Calculated properties

## Mo3S2SeTe3 [Cm, #8], pressure: 4 GPa
HSE06+D3(BJ) results
calculated minimum direct energy gap: 1.424 eV

## MgZn3Hg2S5Se [Cm, #8]
HSE results
calculated minimum direct energy gap: 1.634 eV

## TiVSi [P4/nmm, #129], uniaxial strain ε = -2% along [100]
HSE results
remark: without LO-TO splitting
highest Γ-point phonon frequency: 419 1/cm

## Ca2SrHf2O7 [I4/mmm, #139]
BEEF-vdW results
formation energy per atom: -3.3 eV atom⁻¹